Calculated properties

[r2SCAN on r2SCAN+rVV10 geometries] OH-terminated α-cristobalite SiO2(101) bearing 4.9 single Si–OH groups per square nanometer, S atom (in C12H15HfS; bonded to H and Hf; accepting 2 H bonds from O) of the adsorbed product of the step O-Hf(MeCp)2(OMe)* + H2S → O-Hf(MeCp)2(SH)* + MeOH (earlier: Hf(MeCp)2Me(OMe) binds at O-H and loses Me as CH4), θ = 0.61 nm⁻² (remark: the product may have lower forms): ground-state partial charge on S from Bader analysis = -0.56 e, Bader atomic charge q(S) in the core-hole final state, hole charge counted = -0.34 e, gain in QTAIM electron population of the adsorbate due to the core hole (exaggerates the charge transfer) = 0.13
[B2GP-PLYP-D3(BJ)//ωB97X-D3(BJ)] gas-phase dissociative electron capture by [CoCl2(py)] producing Cl⁻ and neutral [CoCl(py)], py: pyridine (remark: not checked against measurements; spin-contaminated): minimum energy thermochemically required for the reaction at 0 K = 0.03 eV
[optB88-vdW//rev-vdW-DF2] the reaction Ir(C2H4)2(acac)(g) + 0.05072 (CH3)3CNH2(g) → Ir(s) + 19/23 Hacac(g) + 0.2246 CH3CCH(g) + 2 C2H4(g) + 0.05072 HCN(g) + 8/23 CO(g), Hacac: acetylacetone (enol), acac: acetylacetonate (remark: this method missed its lab check, putting depositions too far uphill): E_elec(products) − E_elec(reactants) = 0.71 eV, reaction free energy ΔG(T = 200 °C, pi = 1 bar for each gas) = -1.35 eV, reaction free energy ΔG(T = 300 °C, pi = 1 bar for each gas) = -1.74 eV, reaction free energy ΔG(T = 400 °C, pi = 1 bar for each gas) = -2.12 eV
[transition-state theory on HSE06-D3(BJ)//r2SCAN+rVV10] hydroxylated (-111) surface of monoclinic ZrO2, with 4.5 bridging OH groups per nm², reaction C4H9S* + H* → BuSH at a full inhibitor layer of butanethiol (bound by BuSH + OH* → C4H9S* + H2O; 3.0 per nm²), 1.33 nm² periodic slab model (remark: r2SCAN+rVV10 missed its lab check on layers' densities and losses; the loss may only thin the layer): log10 of the net rate per site in s⁻¹ at 150 °C, for this reaction in the absence of competing ones = -6.2, log10 of the net rate per site in s⁻¹ at 250 °C, for this reaction in the absence of competing ones = -1.4, log10 of the net rate per site in s⁻¹ at 350 °C, for this reaction in the absence of competing ones = 1.8, log10 of the net rate per site in s⁻¹ at 450 °C, for this reaction in the absence of competing ones = 4.0
[r2SCAN meta-GGA] hexagonal InAs in P6_3mc, slip by 1/3[2-1-10] on the (0001) plane, shuffle set: magnitude of the slip vector = 4.311 Å
[a collision-limit estimate on CCSD(T)//PBE0-D3(BJ) with Lindemann falloff] gas-phase reaction Al(CH3CH2CH2CH2)(CH3)2 → Al(CH3CH2CH2CH2)(CH3) + CH3 (remark: not checked against measurements): log k upper limit (base 10, k in s⁻¹) at 300 °C and 100 Pa N2 = -13.3
[PBE0-D3(BJ)//ωB97X-D3(BJ)] gas-phase dissociative electron attachment e⁻ + IrCp(C2Me2) → Ir(C2Me2)⁻ + Cp, C2Me2: 2-butyne (remark: not checked against measurements; a ground state's spin is unsure): minimum energy thermochemically required for the reaction at 0 K = 4.21 eV
[r2SCAN meta-GGA] interstitial H at the MoSi2(110)/TaN(0001) coincidence interface (tetragonal MoSi2, N-terminated WC-type TaN), most favourable interstitial site, a single solute atom per 0.71 nm², 4:9 in-plane cell ratio, misoriented by 0.1°, TaN strained 2.8%/2.5% (remark: not checked against measurements; an idealized interface, with no sites tried inside the TaN): energy of the segregated solute minus that of the solute at an interstitial site in bulk MoSi2 = -1.92 eV